- ZrNi2Si2 (I4/mmm): PBEsol heat of formation -0.90 eV atom⁻¹
- VMoN2 (Imm2): PBEsol heat of formation -0.98 eV atom⁻¹